- V3Ga2, (100)-oriented film, around 10 angstroms thick, outermost gallium swapped out for aluminum: PBEsol mean nearest-neighbour (NN) spacing 2.482 Å, separation of the outermost nuclei along the surface normal 9.064 Å, nearest-neighbour separation between a substitutional atom and the host film 2.510 Å
- HfWSi, (100)-oriented film, around 10 angstroms thick, outermost hafnium swapped out for tantalum: PBEsol mean nearest-neighbour (NN) spacing 2.545 Å, separation of the outermost nuclei along the surface normal 8.942 Å, nearest-neighbour separation between a substitutional atom and the host film 2.558 Å
- TiCoNiZn [F-43m, no. 216], (110)-oriented surface, 6.1 Å slab: r2SCAN mean nearest-neighbour (NN) spacing 2.417 Å, slab thickness d between the centres of the outermost atoms 4.393 Å, closest atom–atom distance 2.337 Å
- Sc3SiSe2 [C2/c, no. 15], (010)-oriented surface, 17.2 Å slab: r2SCAN mean nearest-neighbour (NN) spacing 2.676 Å, slab thickness d between the centres of the outermost atoms 15.70 Å, closest atom–atom distance 2.609 Å
- Sc4PdNi3 [R-3m, no. 166], (10-10)-oriented surface, 6.5 Å slab: r2SCAN mean nearest-neighbour (NN) spacing 2.606 Å, slab thickness d between the centres of the outermost atoms 5.182 Å, closest atom–atom distance 2.458 Å
- MoCr [Fd-3m], (311) surface, 7.2 Å film: r2SCAN mean nearest-neighbour (NN) spacing 2.433 Å, slab thickness d between the centres of the outermost atoms 6.272 Å, closest atom–atom distance 2.348 Å
- AuAg4In [P3m1, no. 156], (11-20)-oriented surface, 4.4 Å slab: r2SCAN mean nearest-neighbour (NN) spacing 2.800 Å, slab thickness d between the centres of the outermost atoms 3.699 Å, closest atom–atom distance 2.743 Å
- Ti4VGe3 [I4/mcm, no. 140], (101)-oriented surface, 6.6 Å slab: r2SCAN mean nearest-neighbour (NN) spacing 2.560 Å, slab thickness d between the centres of the outermost atoms 5.580 Å, closest atom–atom distance 2.423 Å
- RhAl6Ge2 [P-62m], (10-10) surface, 17.5 Å film: r2SCAN mean nearest-neighbour (NN) spacing 2.530 Å, slab thickness d between the centres of the outermost atoms 15.93 Å, closest atom–atom distance 2.468 Å
- Ga2V2O7 [C2/m, no. 12], (110)-oriented surface, 9.7 Å slab: r2SCAN mean nearest-neighbour (NN) spacing 1.801 Å, slab thickness d between the centres of the outermost atoms 8.998 Å, closest atom–atom distance 1.661 Å
- Sr2AlGeAs [P2_1/m, no. 11], (010)-oriented surface, 12.8 Å slab: HSE06 mean nearest-neighbour (NN) spacing 2.673 Å, slab thickness d between the centres of the outermost atoms 11.02 Å, closest atom–atom distance 2.375 Å
- hcp hafnium, (0001)-oriented surface, 12.5 Å slab: r2SCAN mean nearest-neighbour (NN) spacing 3.028 Å, slab thickness d between the centres of the outermost atoms 9.851 Å, closest atom–atom distance 2.994 Å
- NiAu [P4/nmm, no. 129], (001)-oriented surface, 20.8 Å slab: PBEsol mean nearest-neighbour (NN) spacing 2.508 Å, slab thickness d between the centres of the outermost atoms 18.54 Å, closest atom–atom distance 2.376 Å
- Sr2Ca2Zn3 [R-3m, no. 166], (0001)-oriented surface, 8.8 Å slab: r2SCAN mean nearest-neighbour (NN) spacing 3.148 Å, slab thickness d between the centres of the outermost atoms 6.737 Å, closest atom–atom distance 3.051 Å
- CaLa5 [P4/mmm], (110) surface, 7.7 Å film: r2SCAN mean nearest-neighbour (NN) spacing 3.529 Å, slab thickness d between the centres of the outermost atoms 5.495 Å, closest atom–atom distance 3.437 Å
- KCuCl2 [R-3m, no. 166], (11-20)-oriented surface, 9.7 Å slab: PBEsol mean nearest-neighbour (NN) spacing 2.318 Å, slab thickness d between the centres of the outermost atoms 7.352 Å, closest atom–atom distance 2.073 Å
- LaSnSbO6 [P312, no. 149], (11-20)-oriented surface, 5.3 Å slab: r2SCAN mean nearest-neighbour (NN) spacing 1.974 Å, slab thickness d between the centres of the outermost atoms 4.504 Å, closest atom–atom distance 1.872 Å
- La2AsSe [P4/mmm, no. 123], (110)-oriented surface, 6.1 Å slab: r2SCAN mean nearest-neighbour (NN) spacing 3.005 Å, slab thickness d between the centres of the outermost atoms 3.275 Å, closest atom–atom distance 2.980 Å
- In5As4Sb [Imm2, no. 44], (100)-oriented surface, 4.4 Å slab: r2SCAN mean nearest-neighbour (NN) spacing 2.613 Å, slab thickness d between the centres of the outermost atoms 3.424 Å, closest atom–atom distance 2.590 Å
- tin(II) selenide (SnSe) [P2_1/m, no. 11], 2D slab, 2 layers thick: r2SCAN+rVV10 mean nearest-neighbour (NN) spacing 2.720 Å, separation of the outermost nuclei along the surface normal 8.721 Å, mean interlayer distance 5.761 Å
- TiV3 [P4/nmm, no. 129], (001)-oriented surface, 12.5 Å slab: r2SCAN mean nearest-neighbour (NN) spacing 2.589 Å, slab thickness d between the centres of the outermost atoms 10.40 Å, closest atom–atom distance 2.571 Å
- Pb8Te [I4/mmm], (001) surface, 7.5 Å film: r2SCAN mean nearest-neighbour (NN) spacing 3.227 Å, slab thickness d between the centres of the outermost atoms 7.302 Å, closest atom–atom distance 3.144 Å
- AgCu3 [P4/nmm, no. 129], (101)-oriented surface, 8.0 Å slab: r2SCAN mean nearest-neighbour (NN) spacing 2.486 Å, slab thickness d between the centres of the outermost atoms 7.457 Å, closest atom–atom distance 2.396 Å
- Hf6Si2P [P-62m], (10-10) surface, 6.2 Å film: r2SCAN mean nearest-neighbour (NN) spacing 2.686 Å, slab thickness d between the centres of the outermost atoms 4.666 Å, closest atom–atom distance 2.609 Å
- Ni2CuAl3 [P4/mmm], (110) surface, 4.1 Å film: r2SCAN mean nearest-neighbour (NN) spacing 2.447 Å, slab thickness d between the centres of the outermost atoms 2.121 Å, closest atom–atom distance 2.422 Å
- BiSbSeTe2 [R-3m, no. 166], 2D slab, 3 layers thick: r2SCAN+D3(BJ) mean nearest-neighbour (NN) spacing 3.011 Å, separation of the outermost nuclei along the surface normal 27.51 Å, mean interlayer distance 10.20 Å
- TaSe2 [P-6m2], sheet, 3 layers: r2SCAN+D3(BJ) mean nearest-neighbour (NN) spacing 2.592 Å, separation of the outermost nuclei along the surface normal 16.15 Å, mean interlayer distance 6.413 Å
- BaBi2O6 [P-31m, no. 162], (10-11)-oriented surface, 3.7 Å slab: HSE06 mean nearest-neighbour (NN) spacing 2.098 Å, slab thickness d between the centres of the outermost atoms 2.686 Å, closest atom–atom distance 1.959 Å
- strontium selenite (SrSeO3) [P2_1/m, no. 11], (100)-oriented surface, 16.9 Å slab: r2SCAN mean nearest-neighbour (NN) spacing 1.880 Å, slab thickness d between the centres of the outermost atoms 15.67 Å, closest atom–atom distance 1.693 Å
- Ge6SiC [R3m], (11-20) surface, 7.6 Å film: r2SCAN mean nearest-neighbour (NN) spacing 2.232 Å, slab thickness d between the centres of the outermost atoms 6.916 Å, closest atom–atom distance 1.790 Å
- AgCu9 [P4/mmm], (110) surface, 3.7 Å film: r2SCAN mean nearest-neighbour (NN) spacing 2.451 Å, slab thickness d between the centres of the outermost atoms 2.138 Å, closest atom–atom distance 2.416 Å
- cadmium(II) sulfide (CdS) [P4_2/mnm, no. 136], (110)-oriented surface, 12.5 Å slab: r2SCAN mean nearest-neighbour (NN) spacing 2.443 Å, slab thickness d between the centres of the outermost atoms 11.72 Å, closest atom–atom distance 2.344 Å